According to TM, neutral V_In (9-fold site) in Ni3AuIn2 intermetallic in P-6m2 (periodic cell with 36 atoms) has an electronic density of states near the Fermi level (within about 0.4 eV) of 0.905 states/eV per atom.
At the PBEsol level, the (001) face of MnAu2Ag6 intermetallic in C2/m (6.0 Å thick layer) shows a largest local spin magnetic moment μ_spin of 4.070 Bohr magnetons.
At the PBEsol level, Pd_Ni (next to 4 Fe, 2 Ni and 6 Pt) in Fe3Co2Pt3Ni4 intermetallic in Pmm2 (substitution level 1/16) shows a substitutional energy of 0.22 eV.
At the PBEsol level, neutral Pt_i in Zr4PtSi (zirconium platinum silicide) in P4/mcc (24-atom cell, μ_i = μ_i(pure element)) shows an E_f of 1.79 eV.
At the PBEsol level, neutral H_i in Mg7In2 intermetallic in P-31m (supercell size: 27 atoms, chemical potential limit: In-rich) shows an E_f of -0.04 eV.
At the r2SCAN level, neutral La_i in La10Sn4O3 (lanthanum tin oxide) in I4/mmm (34-atom cell, μ_i = μ_i(pure element)) shows an E_f of 0.56 eV.
According to HSE06, CsK3NiO4 (cesium potassium nickel oxide) in Cm has a ρ_calc of 3.477 g/cm^3, an average nearest-neighbor distance of 2.224 angstrom, a cell length a of 9.166 angstrom, a b of 6.310 angstrom, a length of lattice vector c of 6.443 angstrom and an interaxial angle β in the conventional cell of 107.1 deg.
According to PBEsol, Nb3Ru4Al in P4/mmm has a heat of formation of -0.37 eV atom⁻¹.
At the vdW-DF3-opt1 level, Sr3Mg2Al4 intermetallic in C2/m shows an electronic density of states near the Fermi level (within about 0.2 eV) of 0.591 states/eV per atom.
According to r2SCAN, Nb_Mo (site 1 of 2) in TaWMo2Se8 (tantalum tungsten molybdenum selenide) in Cm (substitution level 1/4) (remark: doubtful: the cells may differ in a second way, such as a distortion that only some of them made, so their differences needn't come from the stated change) has an electronic density of states near the Fermi level (within about 0.4 eV) of 0.410 states/eV per atom.
According to HSE06, the (001) La5P4As surface in Immm (10.6 Å thick layer) has an electronic density of states near the Fermi level (within about 0.2 eV) of 0.171 states/eV per atom.
According to r2SCAN, neutral Ag_Y in Mg3Y3AgCuZn in P-6 (periodic cell with 27 atoms) has a mean outward displacement of first-shell atoms from the defect site of -0.087 angstrom and a largest displacement of a host atom of 0.178 angstrom.